{"compound": "(101)-oriented α-cristobalite SiO2 with 4.9 single surface silanol groups per square nanometer", "system": "etch step (*CH2)(*O)2SiF + H(g) → (*CH2)(*O)SiHF + *O• (H• breaking the Si-O back bond, from the Si side; CH2 in place of one of the site's O neighbours), simulation box with 1.63 nm² in-plane area", "method": "HSE06-D3(BJ)//r2SCAN+rVV10 with a ωB97M-V cluster correction", "remark": "not checked against measurements", "adsorption energy before reaction (negative if bound) [eV]": -0.01, "reaction energy (from the separated reactants to the product) [eV]": 2.08}
{"compound": "H-terminated Si(111) (one H per surface Si atom)", "system": "etch step (*Si)3SiH + NF2(g) → (*Si)3Si• + NHF2(g) (NF2• taking H), simulation box with 1.15 nm² in-plane area", "method": "rev-vdW-DF2//r2SCAN+rVV10", "remark": "not checked against measurements", "adsorption energy before reaction (negative if bound) [eV]": -0.11, "reaction energy (from the separated reactants to the separated products) [eV]": 0.15, "reaction energy (from the separated reactants to the adsorbed products, before desorption) [eV]": -0.09, "desorption energy of the gaseous product [eV]": 0.24}
{"compound": "Ge(100)-(2×1), with one H on each dimer atom", "system": "etch step (*Ge)2GeI2 + I(g) → (*Ge)GeI3 + *Ge• (I• breaking the Ge-Ge back bond; once the site has reacted with 1 HI), 1.28 nm² cell", "method": "HSE06-D3(BJ)//r2SCAN+rVV10 with a ωB97M-V cluster correction", "remark": "not checked against measurements; without the halogen atom's spin-orbit coupling", "adsorption energy before reaction (negative if bound) [eV]": -0.57, "reaction energy (from the separated reactants to the product) [eV]": -0.73}
{"compound": "hydroxylated wurtzite ZnO(0001) with 5.6 bridging OH/nm²", "system": "reaction O-In(NMe2)2* + H2O → O-In(NMe2)(OH)* + HNMe2 (co-reactant's ligand exchange; following O-H* + In(NMe2)3 → O-In(NMe2)2* + HNMe2; the grafted In is bonded to one O and one OH of the surface), slab model with a 1.08 nm² lateral cell", "method": "RPBE//r2SCAN+rVV10", "remark": "not checked against measurements; the polar slab has an unscreened field; the reference surface relaxed to a lower form", "adsorption energy before reaction (negative if bound) [eV]": -0.61, "reaction energy (from the separated reactants to the separated products) [eV]": 0.30, "reaction energy (from the separated reactants to the separated products, at the best site found) [eV]": -0.53, "reaction energy (from the separated reactants to the adsorbed products, before desorption) [eV]": -0.43, "desorption energy of the gaseous product [eV]": 0.74}
{"compound": "β-ZrF4 (-111) surface", "system": "ligand transfer F* + Ga(CH3)3 → CH3* + GaF(CH3)2, which hands CH3 to a top Zr atom (originally bonded to 6 F), periodic surface cell, 1.80 nm² in area", "method": "rev-vdW-DF2//r2SCAN+rVV10", "remark": "not checked against measurements", "adsorption energy before reaction (negative if bound) [eV]": -0.47, "reaction energy (from the separated reactants to the separated products) [eV]": 1.10, "reaction energy (from the separated reactants to the adsorbed products, before desorption) [eV]": -0.31, "desorption energy of the gaseous product [eV]": 1.41}
{"compound": "2×1-reconstructed silicon (001) surface passivated with hydrogen", "system": "reaction Ga(CH3)3(g) + H* → Ga(CH3)2* + CH4(g) (exchange with a surface group; the two bonds swap partners) at a surface Ge atom next to Ge, simulation box cross-sectional area: 2.36 nm2", "method": "r2SCAN+rVV10", "remark": "not checked against measurements", "adsorption energy before reaction (negative if bound) [eV]": -0.46, "reaction energy (from the separated reactants to the separated products) [eV]": -1.15, "reaction energy (from the separated reactants to the adsorbed products, before desorption) [eV]": -1.35, "desorption energy of the gaseous product [eV]": 0.20}
{"compound": "bare amorphous Al2O3", "system": "ligand transfer O* + CF4 → O-CF3* + F*, which hands F to a top Al atom (originally bonded to 3 O), 1.11 nm² cell", "method": "r2SCAN+rVV10", "remark": "not checked against measurements; one patch of a glass that a learned potential made", "adsorption energy before reaction (negative if bound) [eV]": -0.33, "reaction energy (from the separated reactants to the product) [eV]": -2.49}
{"compound": "clean amorphous InGaZnO4 surface", "system": "etch step *GaF + HF(g) → *GaF-F + H (on 1 O), where F is shared with In (HF splitting its H-F bond; once the site has reacted with 1 HF), at a site with one Ga that starts bonded to O at 1.87, O at 1.89, O at 1.90, O at 1.94 and F at 2.20 Å, 1.16 nm² cell", "method": "rev-vdW-DF2//r2SCAN+rVV10", "remark": "not checked against measurements; one patch of a glass that a learned potential made; the reference surface relaxed to a lower form", "adsorption energy before reaction (negative if bound) [eV]": -0.60}